When a free-standing 2.99 nm thick (0001) film of Ru (ruthenium metal) (P63/mmc, no. 194) (14 atomic layers thick, [1-100] transport direction, T = 300 K) is calculated with PBEsol on rescaled r2SCAN geometries (remark: not checked against measurements), the ballistic conductance per width is 56.7 G₀/nm, the ballistic conductance per cross-sectional area is 1.48 ×10¹⁵ S/m², the ratio to the bulk's ballistic conductance per area is 1.04 and the ratio to the bulk's conductivity (at the same constant relaxation time) is 0.924.
We ran HSE06 (relaxed in HSE06) on a single N-for-O substitution in an amorphous oxide with cation composition In:Ga:Zn = 2:1:3 (O site, originally CN = 3 with r(O–Zn) = 1.85, 2.10 Å and r(O–In) = 2.15 Å) (remark: a learned potential made the glass; not checked against measurements, and a related check on crystals missed; the RPA puts such levels lower in energy; one site in one model) and found that its transition level below conduction band (+1/-1) is 0.52 eV.